1. rhombohedral Cr2MnMgSe6 (#146): r²SCAN spin polarization of the current 100 %
2. monoclinic TiLaSi2O7 (#5): r²SCAN+U E above hull 28 meV per atom, theoretical density 4.30 g/cc